First-principles data

Within DFT-r2SCAN, monoclinic Rb₂HAsO₄·2H₂O [P2₁/c, #14] is found to have an effective electron mass in the b direction of 0.53 m0 and an electron effective mass perpendicular to that direction of 0.51 m0.

Within DFT-r2SCAN, orthorhombic TlPO₄ [Cmcm, #63] is found to have an electron effective mass along [001] of 0.32 m0, an effective electron mass in the b direction of 0.34 m0 and an electron effective mass along a of 0.36 m0.

Within r²SCAN+U, huntite-type NdFe₃(BO₃)₄ is found to have an electron eff. mass (ab plane) of 35 m0 and an electron effective mass along [001] of 42 m0.

KHfH2Cl8 [P-1] was studied in r²SCAN+rVV10, where its electron effective mass along a direction 3° from [100] equals 6.2 m0.

rhombohedral K₅AuSb₂ [R-3m, #166] was studied in r²SCAN+rVV10, where its electron eff. mass (ab plane) equals 0.81 m0 and its electron effective mass along [001] equals 0.76 m0.

Within DFT-r2SCAN, langasite-type Ba₃Ga₂Ge₄O₁₄ is found to have an electron eff. mass (ab plane) of 0.39 m0 and an electron effective mass along [001] of 0.36 m0.

triclinic Ba₂SmMoO₆ [P-1, #2] was studied in r²SCAN+U, where its electron mass 2° off the [111] direction equals 0.67 m0 and its electron effective mass m_e* at 4° from c equals 0.68 m0.

Within r²SCAN+rVV10, triclinic C₂₆H₃₆MnN₂O₁₄ [P-1, #2] is found to have an electron effective mass along a of 6.7 m0.

Within DFT-r2SCAN, triclinic Ba₃SrCa₂W₂O₁₂ [P1, #1] is found to have an electron mass 27° off the [01−1] direction of 0.77 m0, an effective mass of conduction electrons along a direction inclined 15° to the reciprocal lattice vector a* of 0.92 m0 and an electron mass 5° off the [111] direction of 1.4 m0.

monoclinic NaPbF₅ [C2/c, #15] was studied in DFT-r2SCAN, where its electron effective mass along [001] equals 0.83 m0, its effective electron mass in the b direction equals 0.93 m0 and its electron effective mass perpendicular to the bc plane equals 1.1 m0.

hexagonal LaI₂F [P6₃/mmc, #194] was studied in r²SCAN+rVV10, where its electron eff. mass (ab plane) equals 1.6 m0 and its electron effective mass along [001] equals 1.9 m0.

orthorhombic CaMgSnAs₂ [Cmc2₁, #36] was studied in r²SCAN+rVV10, where its electron effective mass along a equals 0.16 m0, its electron effective mass along [001] equals 0.38 m0 and its effective electron mass in the b direction equals 0.48 m0.

Within DFT-r2SCAN, YScCF2 [P3m1] is found to have an electron eff. mass (ab plane) of 0.56 m0 and an electron effective mass along [001] of 1.1 m0.

monoclinic FrTi₂Br₇ [P2₁/m, #11] was studied in r²SCAN+U+rVV10, where its electron effective mass along [001] equals 6.8 m0.

triclinic C₁₂H₃₂N₂O₂₀P₄Sn₆ [P-1, #2] was studied in r²SCAN+rVV10, where its electron effective mass along a direction 2° from [100] equals 0.85 m0, its electron effective mass at 2° from the normal to the ac plane equals 6.9 m0 and its out-of-plane (⊥ ab) electron effective mass m* equals 8.7 m0.

rhombohedral Cs₂N₂Te [R-3m, #166] was studied in r²SCAN+rVV10, where its electron eff. mass (ab plane) equals 1.6 m0 and its electron effective mass along [001] equals 1.2 m0.

C11H17NO [C2] was studied in r²SCAN+rVV10, where its effective electron mass in the b direction equals 2.6 m0 and its electron mass 23° off the [101] direction equals 39 m0.

rhombohedral NaIn₂SbO₆ [R3, #146] was studied in DFT-r2SCAN, where its electron eff. mass (ab plane) equals 0.26 m0 and its electron effective mass along [001] equals 0.28 m0.

K2Ba3Cu2Sb2S10 [C2/m] was studied in r²SCAN+rVV10, where its effective electron mass in the b direction equals 0.58 m0, its m_e* at 5° from the ab-plane normal equals 0.92 m0 and its electron effective mass along a direction 5° from [100] equals 2.6 m0.

Within r²SCAN+rVV10, rhombohedral Cs₄Pm₃BiS₈ [R-3m, #166] is found to have an electron eff. mass (ab plane) of 0.55 m0 and an electron effective mass along [001] of 0.64 m0.

Within r²SCAN+U, tetragonal MgFeAlO₄ [P4₁22, #91] is found to have an electron effective mass along [001] of 3.8 m0.

trigonal BaBe₂(PO₄)₂ [P-3m1, #164] was studied in DFT-r2SCAN, where its electron eff. mass (ab plane) equals 0.73 m0 and its electron effective mass along [001] equals 0.62 m0.

Within r²SCAN+rVV10, monoclinic C₁₆H₁₉OP [Pc, #7] is found to have an electron mass 17° off the [101] direction of 1.1 m0, an electron effective mass along a direction 20° from [100] of 3.5 m0 and an effective electron mass in the b direction of 9.0 m0.

orthorhombic KTb₂CuS₄ [Cmcm, #63] was studied in DFT-r2SCAN, where its electron effective mass along a equals 0.31 m0, its effective electron mass in the b direction equals 0.95 m0 and its electron effective mass along [001] equals 2.7 m0.